Computed values

## bare Co(0001), reaction MoO2Cl* → MoO2* + Cl* (further dissociation; following MoO2Cl2 → MoO2Cl* + Cl*; the grafted Mo is bonded to four Co of the surface), 0.84 nm² cell
r2SCAN+rVV10 results
zero-point correction to the activation barrier: -0.02 eV
zero-point correction to the reaction energy: -0.01 eV

## the aqueous cleavage of the Si-O bond of Si(OH)3-OTi(OH)3 (a cluster model of a silicate of Ti) by HF, 3 further explicit waters, etchant at 1 mol/L, associative path
ωB97M-V/C-PCM//B3LYP-D4 results
remark: this method missed its lab check; includes the metal's uptake of water; the metal may hold too few waters; forms with a further bridge, which can be much lower, were left out
Gibbs energy of the product complex relative to the separated reactants (25 °C): 6.4 kJ/mol